Calculated properties

CoNiCl6 (R-3m) by DFT-LDA -> spin polarization near the Fermi level 28.81 %, largest atomic spin magnetic moment 0.722 Bohr magnetons
cubic Cs2KVBr6 (Fm-3m, no. 225), spins ferromagnetic by mTASK -> spin polarization near the Fermi level 99.99 %, largest atomic spin magnetic moment 2.215 Bohr magnetons